* Si7C6Ge (R3m): rev-vdW-DF2 density of states within about 0.4 eV of the Fermi level 0.131 states/eV per atom
* La3Rh2 (R-3): DFT-LDA density of states within about 0.4 eV of the Fermi level 0.837 states/eV per atom